DFT results

Task: estimate the r2SCAN+D3(BJ)+SOC result for RbScS2 (space group P63/mmc).
Answer: hole effective mass (harmonic mean over directions) 0.647 mₑ

Q: What does DFT (LDA) give for SnZrO3 (space group P4mm)?
A: The hole effective mass (harmonic mean over directions) is 0.530 mₑ.

Q: What does rVV10 give for C5H13Cl3N2Mg (space group P21) (remark: doubtful)?
A: The hole effective mass (harmonic mean over directions) is 5.187 mₑ.

Q: What does DFT (PBEsol) give for LaYAl2O6 (space group Imm2) (at 6 GPa) (remark: doubtful)?
A: The hole effective mass (harmonic mean over directions) is 1.020 mₑ.

Task: estimate the DFT (r2SCAN) result for NiKO6I (space group P312) (uniaxial [0001] strain of -1.2%) (remark: doubtful).
Answer: hole effective mass (harmonic mean over directions) 4.224 mₑ

Task: estimate the r2SCAN+rVV10 result for potassium aluminate (space group Pbca) (under biaxial strain of +1.6% in the (001) plane) (remark: doubtful).
Answer: hole effective mass (harmonic mean over directions) 4.583 mₑ

Q: What does DFT (r2SCAN) give for SnPb4Se2Te3 (space group I4mm)?
A: The hole effective mass (harmonic mean over directions) is 0.160 mₑ.

Task: estimate the AK13 result for CsCu2P (space group I41/amd) (at 2 GPa) (remark: doubtful).
Answer: hole effective mass (harmonic mean over directions) 1.230 mₑ

Task: estimate the r2SCAN+D3(BJ) result for InSiTe3 (space group C2/m).
Answer: hole effective mass (harmonic mean over directions) 0.420 mₑ

Task: estimate the PBEsol+D3 result for Mg5SeTe4 (space group I-4).
Answer: hole effective mass (harmonic mean over directions) 0.450 mₑ

Task: estimate the N12 result for C10H6Tl2F4N4 (space group C2/m) (at 4 GPa) (remark: doubtful).
Answer: hole effective mass (harmonic mean over directions) 2.172 mₑ

Task: estimate the DFT (r2SCAN) result for tetragonal calcium titanate perovskite (remark: doubtful).
Answer: hole effective mass (harmonic mean over directions) 1.897 mₑ